Computed values

Formula	Symmetry	Case	Functional	Remark	Substitution energy E_sub [eV]
A15 PtV3	-	Ta replacing vanadium, 1 out of 24	r²SCAN+SOC	doubtful: it includes the strain energy of another functional's geometry	0.19
trigonal GeBi4Te7	P-3m1, no. 164	Cd replacing Bi (site 2 of 2), 1 out of 12	r²SCAN	doubtful: it includes the strain energy of another functional's geometry	0.36
monoclinic Zn3AuIr2	C2/m, no. 12	Ga replacing Zn (8-fold site), 1 out of 12	LDA	doubtful: it includes the strain energy of another functional's geometry	-0.23
Mg2CuGaSe4	I-42m	As substituting for Se, 1 in 20	PBEsol	-	2.02
monoclinic MgLiCsS2	C2/m, no. 12	Te replacing S (5-fold site), 1 out of 12	r²SCAN	-	1.49
Ag4HgGe2S7	Cc	Cu substituting for Ag (site 2 of 4), 1 in 8	WC	-	-0.31
cubic Ba3SiO5	P-43m, no. 215	Al replacing Si, 1 out of 4	OFR2	doubtful: it includes the strain energy of another functional's geometry	2.20
Ga5AlAs2Sb4	Pmm2	Bi substituting for Sb (site 4 of 4), 1 in 8	HSE06	doubtful: it includes the strain energy of another functional's geometry	0.55
La2Pd4As3P	P-4m2	Ag substituting for Pd (site 1 of 3), 1 in 16	r²SCAN	-	0.94
hexagonal AlHf4C2Sb	P-6m2, no. 187	Ge replacing Sb, 1 out of 4	PBEsol	-	-0.31
L10 VIr	P4/mmm	Al substituting for V, 1 in 16	r²SCAN	-	-0.60
orthorhombic In5P2AsSb2	F222, no. 22	Zn replacing In (next to 4 Sb), 1 out of 15	PBEsol	-	0.18
α-WO3	P4/ncc, no. 130	Ag replacing W, 1 out of 8	r²SCAN	-	14.55
tetragonal Ni2HfSi2	I4/mmm, no. 139	Mg replacing Hf, 1 out of 5	SG4	-	2.29
YB6	Pm-3m	Pt substituting for Y, 1 in 4	HSE06	doubtful: it includes the strain energy of another functional's geometry	4.52
LiNbO2	P63/mmc	Ge substituting for Li, 1 in 8	PBEsol	-	6.51
monoclinic VInO4	C2/m, no. 12	Nb replacing In (site 2 of 2), 1 out of 4	r²SCAN+D3(BJ)-ATM	-	-1.99
La2Rh4ZnGe3	C222	Sn substituting for Ge (4-fold site), 1 in 9	MS-PBEl	doubtful: it includes the strain energy of another functional's geometry	0.22
perovskite YGaO3	Pnma	Ge substituting for Ga, 1 in 8	r²SCAN	-	3.27
monoclinic FeNaO2	Pc, no. 7	Cl replacing O (site 2 of 2), 1 out of 16	PBEsol	doubtful	1.91
monoclinic InSeS	P21/c, no. 14	Hg replacing In, 1 out of 8	r²SCAN	-	2.20
Zr3Zn3N	Fd-3m	Au substituting for Zn (12-fold site), 1 in 12	HSE06	-	-0.53
Zr3AlC2 MAX phase	P63/mmc	Si substituting for C, 1 in 16	MS-PBEl	doubtful: it includes the strain energy of another functional's geometry	2.83
tetragonal AlAgSiSe4	I-4, no. 82	Mn replacing Ag, 1 out of 5	PBEsol	-	0.93
tetragonal In2CdO4	I41/amd, no. 141	Tl replacing Cd, 1 out of 4	r²SCAN+D3(BJ)-ATM	-	1.52
tetragonal CaBaTe4	P4/nbm, no. 125	Sr replacing Ca, 1 out of 8	r²SCAN	-	-0.32
hcp Mg	P63/mmc	Ag substituting for Mg, 1 in 36	r²SCAN+D3(BJ)	doubtful: it includes the strain energy of another functional's geometry	-0.23
orthorhombic In3Zn4La2Mg	C222, no. 21	Au replacing In (4-fold site), 1 out of 9	HSE06	doubtful: it includes the strain energy of another functional's geometry	0.06
Ba4SiCl4	C2/m	La substituting for Ba (next to 4 Cl and 2 Si), 1 in 12	r²SCAN+D4	doubtful	0.31
tetragonal ZnCd6MgSe8	I-4m2, no. 119	As replacing Se (next to 3 Cd and 1 Mg), 1 out of 16	r²SCAN+rVV10	-	2.40
HfGe2	P3212	Sc substituting for Hf, 1 in 9	r²SCAN+SOC	doubtful: it includes the strain energy of another functional's geometry	0.09
rhombohedral AlSc2YO6	R3, no. 146	In replacing Al, 1 out of 4	PET-OMat-S (machine-learned potential)	-	3.45